| crystal | case | method | intrinsic atomic orbital charge on Zr [e] | intrinsic atomic orbital charge on the citrate ligand [e] | mean intrinsic atomic orbital charge per water ligand [e] | intrinsic atomic orbital charge on the most positive H [e] |
|---|---|---|---|---|---|---|
| [Zr(C6H6O7)(H2O)5]²⁺ in aqueous solution | square antiprismatic, singlet, ligand bound by 1 alcohol O and 2 carboxyl O, protonated at carboxyl O ×2; ligand, in any protonation state: citrate | ωB97M-V/SMD//B3LYP-D4 with no outer waters | 1.80 | -0.82 | 0.20 | 0.446 |